First-principles data

UCoGe (space group P63/mmc)
functional: LDA
E_f: -0.29 eV atom⁻¹

YScIn2N4 (space group I-4m2)
functional: r²SCAN
E_f: -0.99 eV atom⁻¹

MgGeAl2In2Te8 (space group Cm)
functional: r²SCAN
avg. 1NN shell distance (Te site): 2.875 angstrom

MnFeNi6 (space group P4/mmm), +1.2% shear strain between [110] and [001]
functional: MACE-MPA-0 (machine-learned potential)
E_strain: 0.661 meV per atom
τ: 1.562 GPa

Pt3Mg (space group I4/mmm)
functional: EAM (force field)
bulk elastic modulus: 222 GPa

Mn3FeNi4 (space group P4/mmm)
functional: HSE06
remark: doubtful: it includes the strain energy of another functional's geometry
E_f: -0.24 eV atom⁻¹

Mg2CdZnS4 (space group P3m1)
functional: LDA
remark: doubtful: it includes the strain energy of another functional's geometry
E_f: -1.13 eV atom⁻¹

CrCo2PdN (space group P4/mmm), +2.4% uniaxial strain along [001], other dimensions held
functional: r²SCAN
remark: doubtful: two programs disagree under PBEsol
density of states N(E) averaged over approximately E_F ± 0.2 eV: 0.724 states/eV per atom
spin polarization near the Fermi level: -6.13 %
largest on-site spin moment: 2.983 μB
E_strain: 3.033 meV per atom
σ_uniaxial (tensile > 0): 3.936 GPa

Ti3MoCo2Si3 (space group Amm2), +1% biaxial strain in the (001) plane
functional: r²SCAN
calculated E_g: 0.00 eV

GdCdGa (space group P63/mmc)
functional: SevenNet-l3i5 (machine-learned potential)
volume: 23.1 A^3/atom

ScGaAl2O6 (space group P-3m1)
functional: LAK
calculated E_g: 4.30 eV

GaTaO4 (space group P1)
functional: HSE06
calculated smallest valence-to-conduction band gap at the same k-point: 4.720 eV

Ag2HgSiSe2Te2 (space group Pm), -1.2% uniaxial strain along [001]
functional: r²SCAN
maximum first-shell Si–neighbour separation r_max: 2.558 angstrom
strain averaged over the two transverse directions: 0.431 %

Hf2Nb3AlN6 (space group Amm2)
functional: HSE06
density of states N(E) averaged over approximately E_F ± 0.4 eV: 0.238 states/eV per atom

Os4IrCoSi2 (space group P-4m2)
functional: PET-OMat-S (machine-learned potential)
E_f: 0.02 eV atom⁻¹

Ti2FeIr2PdTl2 (space group P-4m2), on the lattice of Ti2FeIr2PdAl2
functional: PBEsol
density of states N(E) averaged over approximately E_F ± 0.2 eV: 0.533 states/eV per atom
spin polarization near the Fermi level: 27.06 %
elastic stiffness coefficient c11: 433.4 GPa
elastic stiffness coefficient c12: 211.4 GPa
elastic stiffness coefficient c13: 378.3 GPa
elastic stiffness coefficient c33: 352.0 GPa